DFT results

- Cu$_{2}$Al$_{9}$ in P2$_{1}$/c, No. 14, +4.5% [010]/[100] shear strain: PBEsol density of electronic states g(E) within roughly 0.4 eV on either side of the Fermi level 0.347 states/eV per atom, shear stress component 1.555 GPa